| formula | method | remark | log10 of the reverse rate coefficient in s⁻¹ per surface site at 300 °C, for unit coverages of the reacting species | log10 of the reaction probability per gas-surface collision at 300 °C |
|---|---|---|---|---|
| dissociation of adsorbed Al(CH₃)Cl₂ into adsorbed Al(CH₃)Cl and Cl on Ru(0001) | harmonic transition-state theory on rev-vdW-DF2 | this method missed its lab check on barriers; the path may not begin at the reactant's pose; no saddle, as the path falls straight to the products | 10.1 | 0.0 |
| dissociation of adsorbed SiHCl₃ into adsorbed SiCl₃ and H on Mo(111) | harmonic transition-state theory on RPBE//rev-vdW-DF2 | it probably has a faster way to split; the saddle is mainly another motion than the bond's breaking; further bonds break past the saddle | -7.5 | -5.3 |